[r2SCAN on HSE06 geometries] HfO2 (space group Pca21), Sr on Hf's site next to Sr on Hf's site, charge 0, spin 1, about C1 symmetry, nucleus: O with 3 Hf at 2.12 to 2.22 Å and 1 O at 2.23 Å, 5.15 Å from the atom with the most spin (remark: the electron may be partly the host's own; in a test radical the isotropic part was over 25% off the all-electron value): isotropic ¹⁷O hyperfine constant A_iso = -39.1 MHz, anisotropic ¹⁷O hyperfine coupling constant b (A∥ = a + 2b) = -35.4 MHz
[r2SCAN on HSE06 geometries] sapphire (Al2O3), defect pair of a Ga substitutional on Al and a Zn substitutional on Al (Ga_Al–Zn_Al), charge +1, spin 1, about C1 symmetry, nucleus: O with 3 Al at 1.89 to 2.03 Å and 1 Zn at 2.23 Å, with the most spin (remark: HSE06, which gave the structure, may spread the hole too far; in a test radical the isotropic part was over 25% off the all-electron value): isotropic ¹⁷O hyperfine constant A_iso = -30.0 MHz, anisotropic ¹⁷O hyperfine coupling constant b (A∥ = a + 2b) = -38.0 MHz
[PBEsol on HSE06 geometries] monoclinic ZrO2, defect pair of a Cl substitutional on O and a Ta substitutional on Zr (Cl_O–Ta_Zr), charge 0, spin 1, on the O site with 3 Zr at a mean 2.09 Å, about C1 symmetry, nucleus: O with 3 Zr at 2.15 to 2.21 Å and 1 Ta at 2.16 Å, 2.16 Å from the atom with the most spin: isotropic ¹⁷O hyperfine constant A_iso = 0.35 MHz, anisotropic ¹⁷O hyperfine coupling constant b (A∥ = a + 2b) = 2.31 MHz, Voronoi atomic spin population ρ = 0.082 electrons